Computed values

Crystal & Theory & Remark & Result \\
\hline
CCHC(O)CHC(a) → CCHCO(a) + CHC(a) on the rhodium (211) surface & harmonic transition-state theory on RPBE//rev-vdW-DF2 & - & log₁₀ of the forward rate constant k$_{f}$ (s⁻¹) at 200 °C 7.1; log₁₀ of the forward rate constant k$_{f}$ (s⁻¹) at 300 °C 8.2; log₁₀ of the forward rate constant k$_{f}$ (s⁻¹) at 400 °C 9.0; 300 °C reverse rate constant per site at unit coverages, log10(k/s⁻¹) 1.4 \\
SiF$_{3}$I(ads) → SiF$_{2}$I(ads) + F(ads) on hexagonal MoSi$_{2}$(10$\bar{1}$1) (Si termination) & harmonic transition-state theory on r²SCAN+rVV10//rev-vdW-DF2 & the same calculation in rev-vdW-DF2 missed its lab check on barriers; a lower path, on which other bonds change too, may exist; further bonds break past the saddle & log₁₀ of the forward rate constant k$_{f}$ (s⁻¹) at 200 °C 0.2; log₁₀ of the forward rate constant k$_{f}$ (s⁻¹) at 300 °C 2.2; log₁₀ of the forward rate constant k$_{f}$ (s⁻¹) at 400 °C 3.7; 300 °C reverse rate constant per site at unit coverages, log10(k/s⁻¹) -3.5; log10 of the reactive sticking coefficient at 300 °C -11.0 \\
CH$_{3}$NH(ads) → CH$_{3}$N(ads) + H(ads) on the W(110) surface & harmonic transition-state theory on r²SCAN+rVV10//rev-vdW-DF2 & the same calculation in rev-vdW-DF2 missed its lab check on barriers & log₁₀ of the forward rate constant k$_{f}$ (s⁻¹) at 200 °C 11.1; log₁₀ of the forward rate constant k$_{f}$ (s⁻¹) at 300 °C 11.5; log₁₀ of the forward rate constant k$_{f}$ (s⁻¹) at 400 °C 11.8; 300 °C reverse rate constant per site at unit coverages, log10(k/s⁻¹) -1.0 \\
reaction MoCp(NO)* → Mo(NO)* + (Cp)* on Mo(110) & harmonic transition-state theory on rev-vdW-DF2 & this method missed its lab check on barriers; the path may rise further; only an estimate, as no saddle converged & log₁₀ of the forward rate constant k$_{f}$ (s⁻¹) at 200 °C 3.1; log₁₀ of the forward rate constant k$_{f}$ (s⁻¹) at 300 °C 4.9; log₁₀ of the forward rate constant k$_{f}$ (s⁻¹) at 400 °C 6.1 \\